Computed values

Within r2SCAN+rVV10, a P atom (in Cl2P; bonded to 2 Cl, and to O of the surface) of reacted PCl3 (split into Cl2P (on Hf and O) and Cl (on Hf)) on OH-terminated m-HfO<sub>2</sub>(-111) (terminal OH: 2.3 nm⁻², bridging OH: 2.3 nm⁻²) (coverage = 0.76/nm2) (remark: other products may be lower) is found to have a distance from P to its nearest bonded Cl neighbour of 2.11 Å, a largest bond length d(P–Cl) of 2.20 Å, an interatomic distance of the P-O bond (adsorbate to substrate) of 1.54 Å and a Δz above the uppermost heavy atom of the adsorbate-free surface of 1.5 Å.